Computed values

Compound & Symmetry & System & Theory & Remark & Result \\
\hline
α-quartz O$_2$Si & P3$_2$21, No. 154 & K–Ga defect pair (K$_\text{i}$–Ga$_\text{Si}$), ground-state structure at each charge state q & HSE06 & the supercell may bias an open shell's anisotropy; depends on the cell's size; not checked against measurements & hydrostatic strain-induced shift in formation energy for charge state q = +1 at ΔV/V = -1.5%, with E$_F$ at the valence band maximum 127 meV; hydrostatic strain-induced shift in formation energy for charge state q = +1 at ΔV/V = +1.5%, with E$_F$ at the valence band maximum -110 meV; formation energy at -2% (001) biaxial strain relative to the unstrained crystal, charge state +1, Fermi level at the valence band maximum 386 meV; formation energy at +2% (001) biaxial strain relative to the unstrained crystal, charge state +1, Fermi level at the valence band maximum -287 meV; formation energy at -1% strain under [100] uniaxial stress relative to the unstrained crystal, charge state +1, energetically most favourable orientation, Fermi level at the valence band maximum 34 meV; formation energy at +1% strain under [100] uniaxial stress relative to the unstrained crystal, charge state +1, energetically most favourable orientation, Fermi level at the valence band maximum -98 meV \\
bare Si(100) slab with p(2×2) dimer buckling & - & O atom (in ClMoO2; bonded to Mo, and to Si of the surface; one of 2 alike) of reacted MoO2Cl2 (split into ClMoO2 (on Si) and Cl (on Si)), adsorbed at an areal density of 0.85/nm² & HSE06 ΔSCF on r²SCAN+rVV10 geometries & its lab check passed, but had no case like this; other products may be lower & binding energy E$_b$ of the oxygen 1s level with respect to the vacuum level of the surface without adsorbates (calibrated to one measured line) 535.61 eV \\
gas-phase dissociative ionization e⁻ + B(NH2)(NHtBu)2 → B(NHtBu)2 + NH2⁺ + 2 e⁻ & - & - & PBE0-D3(BJ)//ωB97X-D3(BJ) & not checked against measurements & thermochemical threshold at 0 K 16.07 eV \\
SiTi & Pnma, No. 62 & Cd diffusing interstitially, axes b < c < a & r²SCAN & - & QTAIM charge of Cd in the ground-state configuration -0.69 e; m_Cd, lowest-energy state 0 μ_B; ground-state relaxation volume 27.1 Å³; shortest Cd-Si distance in the lowest-energy state 2.39 Å; shortest Cd-Ti distance in the lowest-energy state 2.66 Å \\
amorphous In-Ga-Zn-O (In:Ga:Zn = 2:1:3) & - & In atom (bonded to 6 O; to 5 O without the defect; 3.81 Å from the defect) at an O vacancy with one H 3.6 Å away (charge -1; as H on metal; the missing O was bonded to 1 In, 2 Ga and 1 Zn; the metals nearest to the vacant site are Ga at 1.3 Å, In at 1.7 Å, Zn at 2.7 Å, Ga at 3.1 Å and Zn at 3.3 Å) & r²SCAN & not checked against measurements; a learned potential made the glass; metals trap two of the electrons, and in HSE06 such forms are almost never as stable as charge +1; without the cell's charged background, about 0.2 eV higher per unit of positive charge; with the core hole its sign may differ & initial-state ΔBE(In 1s) vs. the In mean in the defect-free film 0.09 eV; initial-state indium 1s core-electron binding energy minus that of the same atom without the defect -0.23 eV \\
Rh & Fm-3m, No. 225 & brittle cleavage along a (111) sheet of Pb solutes occupying Rh lattice sites, Pb areal density 4.0 nm⁻², i.e. 1 per 4 in-plane primitive cells, uncharged cell, interlayer spacing 2.19 Å at the cut & r²SCAN & r2SCAN probably overstates the clean faces' magnetism & largest magnetic moment on any atom after rigid separation by 2.2 Å 0.42 μ_B; maximum atomic moment m$_{max}$ in the large-separation limit of rigid cleavage 0.41 μ_B \\
m-HfO$_2$ & - & S–In defect pair (S$_\text{O}$–In$_\text{Hf}$), charge +3, on the O site with 4 Hf at 2.14 to 2.25 Å, atom: Hf with 6 O at 1.97 to 2.34 Å and 1 S at 2.67 Å, 2.4 Å from the defect & PBEsol ΔSCF on r²SCAN geometries & such values missed their lab check, which had only other elements; the frozen core may make Hf's shifts 10 to 20% too large & Hf 4f core-electron binding energy shift (ΔCEBE) relative to the pristine lattice 0.37 eV \\
gaseous GeCl2(PH3) & - & name: dichloro(phosphine)germanium & binary-encounter-Bethe (BEB) theory on G0W0 levels//ωB97X-D3(BJ) & not checked against measurements & total electron impact ionisation cross-section at 70 eV 16.1 Å²; total electron impact ionisation cross-section at 100 eV 15.0 Å²; total electron impact ionisation cross-section at 200 eV 11.2 Å²; total electron impact ionisation cross-section at 500 eV 6.20 Å²; total electron impact ionisation cross-section at 1000 eV 3.67 Å² \\
interstitial H near the interface of SiO2 on GaN(1-100) & - & 3.5 Å into the amorphous SiO2 from interface 2, bonded to 1 O at charge +1, bonded to 1 Si at charge -1 & HSE06 & one site in one model; its depth differs with its charge; this method missed its lab check; includes rebonding & mass-weighted distortion ΔQ (+1/-1) 8.8 amu^½ Å \\
CHNC adsorbed on Al/Ru-terminated RuAl(110) & - & - & r²SCAN+rVV10//rev-vdW-DF2 & the same calculation in rev-vdW-DF2 missed its lab check; the slab's lower magnetic state isn't used & formation energy taking CH$_4$(g), NH$_3$(g) and H$_2$(g) as reference states 3.65 eV \\
non-crystalline In$_2$O$_3$ & - & In atom (bonded to 5 O; 3.65 Å from the defect) at two interstitial H from a split H2 (charge 0; as one H on metal and a hydroxyl; the metals nearest to either H are In at 1.7 Å, In at 2.7 Å, In at 2.8 Å, In at 2.9 Å and In at 3.2 Å) & HSE06 on r²SCAN geometries & such values missed their lab check, which had only other elements; a learned potential made the glass; includes a lasting rearrangement of the glass & ¹¹⁵In quadrupolar coupling constant C_Q -101 MHz \\
amorphous In-Ga-Zn oxide (In:Ga:Zn = 2:1:2) & - & In atom (with a share of the trapped electrons; neighbours O at 2.08, 2.13, 2.13 and 2.32 Å; H at 2.36 Å; nearest metal Ga at 2.78 Å; 2.23 Å from the defect) at an O vacancy with one H 2.2 Å away (charge -1; as H on metal; the missing O was bonded to 3 In and 1 Ga; the metals nearest to the vacant site are Ga at 1.6 Å, In at 2.2 Å, In at 2.5 Å, In at 2.5 Å and Ga at 3.4 Å) & LAK ΔSCF on r²SCAN geometries & not checked against measurements; a learned potential made the glass; it may ionize in a larger cell; metals trap two of the electrons, and in HSE06 such forms are almost never as stable as charge +1; without the cell's charged background, about 0.2 eV higher per unit of positive charge & ΔBE(In 3d) relative to the In mean in the defect-free film -0.18 eV \\
HfSi$_2$ & Cmcm, No. 63 & free-standing [001] nanowire (d = 0.41 nm), 3 atoms per unit cell, composition HfSi$_2$, T = 300 K, transport along the wire axis & RPBE on rescaled r²SCAN geometries & not checked against measurements; functionals differ widely on its moments; another spin state competes & ballistic conductance for a Fermi level shift of -0.2 eV 1.95 G₀; ballistic conductance for a Fermi level shift of -0.1 eV 1.58 G₀; ballistic conductance for a Fermi level shift of +0.1 eV 2.07 G₀; ballistic conductance for a Fermi level shift of +0.2 eV 2.63 G₀ \\
quartz-type GeO$_2$ & - & Si–F defect pair (Si$_\text{Ge}$–F$_\text{O}$), charge +1, atom: O with 1 Si at 1.62 Å and 1 Ge at 1.74 Å, 1.6 Å from the defect & r²SCAN & - & ground-state Bader charge of O -1.46 e; Δq$_{Bader}$(O) relative to the pristine bulk -0.20 e \\
bare Ag(111) substrate & - & ordered monolayer of the phosphonic acid C12H24F3O3P (R-PO(OH)2 → RPO3H* + ½ H2, R = 12,12,12-trifluorododecyl), surface density 3.97 molecules per nm², 2 in each cell & optB88-vdW on rev-vdW-DF2 geometries & not checked against measurements & reaction energy per molecule relative to the uncoated surface and gas-phase molecules (negative = favorable) -2.68 eV \\
bare AlN(10-10) & - & recoil ejection of Al from the surface, kick 50° from the outward normal at a random open azimuth to the Al atom, which has 3 Al-N bonds to the surface and lies 0.21 Å below the highest atom, 0.93 nm² cell at 0 K & r²SCAN molecular dynamics & not checked against measurements & residual outward E$_k$ of escaped Al (est., E$_{recoil}$ = 22.91 eV) 0.23 eV; residual outward E$_k$ of escaped Al (est., E$_{recoil}$ = 24.17 eV) 0.71 eV; residual outward E$_k$ of escaped Al (est., E$_{recoil}$ = 26.02 eV) 1.65 eV \\
amorphous In-Ga-Zn-O (In:Ga:Zn = 1:3:6) & - & Zn atom (with a share of the trapped electrons; neighbours O at 2.00, 2.04 and 2.09 Å; nearest metal Ga at 2.37 Å; 5.36 Å from the defect) at an O vacancy holding one H (charge -1; as H on metal; the missing O was bonded to 2 Ga and 2 Zn; nearest metals Zn at 1.8 Å, Zn at 2.2 Å, Ga at 2.7 Å, Ga at 3.1 Å and Ga at 3.4 Å) & HSE06 on r²SCAN geometries & such values missed their lab check; a learned potential made the glass; it may ionize in a larger cell; metals trap two of the electrons, and in HSE06 such forms are almost never as stable as charge +1 & ⁶⁷Zn quadrupole coupling constant (C_Q) 31.4 MHz; quadrupolar asymmetry parameter η$_Q$ 0.57 \\
β-N$_4$Si$_3$ & P6$_3$/m, No. 176 & P–P defect pair (P$_\text{Si}$–P$_\text{Si}$), total spin moment of 1 μB in the -1 charge state and 0 μB in the -2 charge state & HISS & it has rearranged away from the named sites; one charge is never the lowest (negative U) & total mass-weighted distortion ΔQ (-1/-2) 2.16 amu^½ Å; maximum atomic displacement between charge states -1 and -2 0.26 Å \\
unsupported (010) nanosheet comprising 6 cationic layers of orthorhombic Pca21-Hf$_{0.5}$Zr$_{0.5}$O$_2$ & - & polar c axis, alternating Hf and Zr planes, 1×2 supercell, clean surfaces & one-shot HSE06 on r²SCAN+rVV10 orbitals and geometries & this method missed its lab check; it may have no barrier to the lower form; only metastable; the k-mesh can miss a band edge & ionisation potential from the bulk valence band maximum at the higher-vacuum-level face 9.24 eV; ionisation potential from the bulk valence band maximum at the lower-vacuum-level face 8.45 eV \\
bare Pd(111) & - & Mo atom (bonded to 2 O and 2 Cl, and to Pd of the surface) of intact adsorbed MoO2Cl2, coverage 0.95 per nm² & RPBE ΔSCF on r²SCAN+rVV10 geometries & its lab check passed, but had no case like this; its calibration, in a metal, may not carry over; at best metastable, as a reacted form is lower; less sure for a transition metal in a compound & Mo 3d5/2 core-level binding energy relative to E$_F$ (calibrated against one experimental peak) 229.68 eV \\
Ge(111), H-capped at every top Ge atom, with Br in place of 7.2 H per nm² & - & periodic surface cell, 1.25 nm² in area & r²SCAN+rVV10 & from a provisional projection & average ICOHP of the Br-Ge bonds for added Br coordinated to 1 Ge -5.86 eV; ⟨ICOBI⟩(Br–Ge), added Br, CN_Ge = 1 0.94 \\
rock-salt NZr & Fm-3m, No. 225 & vacancy–Sn defect pair (V$_\text{Zr}$–Sn$_\text{Zr}$), at the lowest point of the migration energy curve & r²SCAN & a rival form or path lies close; not checked against measurements & relaxation volume -1.3 Å³ \\
amorphous indium gallium oxide with an atomic In:Ga ratio of 2:1 & - & O atom (neighbours In at 2.16 Å (which has 5 O), In at 2.21 Å (6 O), In at 2.22 Å (6 O), In at 2.31 Å (5 O)), quenched sample no. 3, free of defects, convolved with a 1 eV broadening function, energies calibrated on the observed peak of ZnO & r²SCAN with a full core hole & not checked against measurements; a learned potential made the glass & O K-edge XAS peak cross-section (1st of 3 peaks) 1.51 Mb; O K-edge XANES peak height (absolute cross section, 2nd of 3 peaks) 0.72 Mb; oxygen K-edge X-ray absorption cross section at peak 3 of 3 0.34 Mb \\
amorphous indium zinc oxide with an atomic In:Zn ratio of 1:1 & - & O atom (bonded to 3 In and 1 Zn; 2.86 Å from the defect) at interstitial H (charge +1; as a hydroxyl; nearest metals Zn at 2.5 Å, In at 2.6 Å, In at 2.6 Å, In at 2.7 Å and In at 3.1 Å) & r²SCAN & such values missed their lab check; a learned potential made the glass; includes a lasting rearrangement of the glass & C_Q(¹⁷O) -2.97 MHz; quadrupolar asymmetry parameter η$_Q$ 0.08 \\